First-principles data

When As2O3 (P21/c) is measured, the formation enthalpy is -313 kcal/mol for As4O6 (monoclinic, 298 K). Calculations on claudetite (arsenic trioxide) [P21/c] with PBE+D3(BJ) yield an E_form of -1.21 eV atom⁻¹.
Calculations on alpha-dicobalt silicide(0 0 1) surface (thickness t = 10.5 Å) with DFT-PBEsol yield a surface formation energy of 2.65 J/m².
With MACE-MPA-0 (machine-learned potential), we obtain for rhombohedral BAlAsSb [R3m] an atomic volume of 21.0 Å3/atom.
With DFT-r2SCAN, we obtain for a neutral native indium interstitial (In_i) in trigonal ordered In0.5Al0.5Sb [P3m1] (simulation box of 36 atoms) a maximum host-atom displacement of 0.115 Å.
With DFT-PBEsol, we obtain for copper replacing nickel (Cu_Ni) in tetragonal IrNiAs [P4/nmm] (x_Cu = 25%) a length of lattice vector a of 3.604 Å, a c-axis lattice parameter of 6.162 Å, an average of the 12 shortest interatomic distances from the doping site of 2.609 Å and a volume change per atom of 1.451 %.
With PBE+D3, we obtain for orthorhombic AuCuSn2 [Pnnm] an E_form of -0.06 eV atom⁻¹.
In experiments on RbH2PO4 (I-42d), the formation enthalpy is -1562.9 kJ/mol (298 K). With DFT-r2SCAN, we obtain for monoclinic rubidium dihydrogen phosphate [P21/m] (remark: doubtful: it includes the strain energy of another functional's geometry) an E_form of -1.98 eV atom⁻¹.
Calculations on a neutral Sn vacancy (site 1 of 2) in Cu2Cd3Sn3O8 [C2] (32-atom cell, from the pure elements) with MACE-MPA-0 (machine-learned potential) yield a ΔEf of 1.16 eV.
Calculations on WTiSe4 [P-6m2] with rev-vdW-DF2 yield a length of lattice vector a of 3.382 Å and a c-axis lattice parameter of 12.90 Å.
With DFT-PBE, we obtain for a neutral native sulfur interstitial (S_i) in rhombohedral LiSbTi2S6 [R3] (simulation box of 30 atoms) a maximum host-atom displacement of 0.634 Å.
Experimentally, Si0.5Ge0.5 (alloy, amorphous) has an optical gap of 1.43 eV (film, hydrogenated a-Si,Ge:H, about 50 at.% Ge, magnetron sputtered, Tauc plot). Calculations on zinc-blende Si0.5Ge0.5(1 1 0) surface [F-43m] (17.7-Å-thick slab passivated with hydrogen) with DFT-PBEsol yield a calculated E_gap of 0.74 eV.
With DFT-PBEsol, we obtain for orthorhombic Pb3S2Se(0 0 1) surface [Immm] (thickness t = 6.3 Å) a surface formation energy of 0.67 J/m².
Calculations on Hf2N2ClBr [R3m] with PBE+D3(BJ) yield an E_form of -1.93 eV atom⁻¹.
Calculations on hafnium replacing tantalum (Hf_Ta) (site 3 of 3) in orthorhombic Ta6NbC7 [Immm] (x_Hf = 8.33%) with DFT-PBEsol yield a near-Fermi-level density of states (DOS, window half-width ≈ 0.4 eV) of 0.312 states/eV per atom.
Calculations on rhombohedral ordered Hg0.5Zn0.5Se0.5Te0.25S0.25 [R3m] with r2SCAN+D3(BJ) yield a calculated E_gap of 0.15 eV.
Calculations on monoclinic ordered BiSbSe1.5Te1.5 [Cm] with PBE+D3(BJ) yield a length of lattice vector a of 7.281 Å, a unit-cell edge length b of 4.207 Å and a c-axis lattice parameter of 19.62 Å.